Computed values

| crystal | symmetry | case | method | remark | work function [eV] | lab value |
|---|---|---|---|---|---|---|
| HfPtSe$_2$Te$_2$ | - | neutral $\mathrm{V_{Te}}$ defect (next to 1 Hf and 2 Pt) in a sheet, 36-atom supercell | DFT-PBEsol | doubtful | 4.77 | - |
| CoNiSi$_2$ (0 0 1) surface | P2$_1$ | 17.9 Å slab | DFT-PBE | - | 4.75 | - |
| delta′-NbN (10$\bar{1}$0) surface | P6$_3$/mmc | 7.7 Å slab | DFT-PBE | - | 3.57 | NbN (phase not stated): work function = 3.92 eV |
| VFe | Pm-3m | (110) surface, 8.0 Å film | DFT-PBEsol | - | 4.60 | - |
| Ni$_3$Sn (1 0 0) surface | Pmmn | 8.4 Å slab | DFT-PBEsol | - | 4.84 | - |
| NbS$_2$ | P$\bar{3}$m1 | sheet, 1-layer | rSCAN | - | 5.50 | - |
| HfPtSi (0 1 0) surface | Pnma | 7.8 Å slab | revTPSS | - | 4.51 | - |
| TiSeTe | - | $\mathrm{Sb_{Te}}$ defect in a sheet, sublattice concentration 1/12 | DFT-PBE | doubtful | 4.84 | - |
| W$_2$MoGe$_2$Si$_4$ (0 1 0) surface | Imm2 | 19.6 Å slab | DFT-r2SCAN | - | 4.93 | - |
| LaRhSi$_3$ (1 0 0) surface | I4mm | 6.4 Å slab | DFT-PBEsol | - | 3.96 | - |
| IrCoSi$_2$ (0 0 1) surface | P2$_1$ | 18.5 Å slab | HSEsol | - | 4.61 | - |
| Ru$_3$Ga (0001) surface | P6$_3$/mmc | 10.8 Å slab | DFT-PBE | - | 4.73 | - |
| NaMnP (1 0 0) surface | P4/nmm | 9.3 Å slab | DFT-PBE | - | 3.25 | - |
| SnCuO$_2$ | P4mm | sheet, N = 2 layers | DFT (LDA) | doubtful | 5.58 | - |
| Pt2Mo-type VNi$_2$ (0 0 1) surface | Immm | 7.5 Å slab | r2SCAN+rVV10 | - | 5.02 | - |
| TiRuO4 | Cmmm | (010) surface, 10.0 Å film | DFT-PBE | - | 5.68 | - |
| PdAl | P213 | (001) surface, 4.9 Å film | DFT-PBE | - | 4.57 | - |
| AgAl (1 0 0) surface | P2/m | 8.6 Å slab | PBE+D3 | - | 4.19 | - |
| ZrCuSiAs (1 0 0) surface | P4/nmm | 5.5 Å slab | DFT-r2SCAN | - | 4.67 | - |
| Co$_3$Cu (1 0 0) surface | I4/mmm | 3.5 Å slab | revPBE | - | 3.56 | - |
| ordered Hf$_{0.5}$Zr$_{0.25}$Ti$_{0.25}$N (0 1 0) surface | C2/m | 7.9 Å slab | DFT-PBEsol | - | 3.31 | - |
| ordered Zr$_{0.5}$Ti$_{0.5}$Ge$_{0.5}$Si$_{1.5}$ (1 0 0) surface | C2 | 4.3 Å slab | DFT-PBEsol | - | 4.17 | - |
| TiB | Pnma | (001) surface, 4.5 Å film | DFT-PBEsol | - | 3.90 | - |
| LaPtGe (1 1 0) surface | I4$_1$md | 6.0 Å slab | DFT-PBEsol | - | 3.57 | - |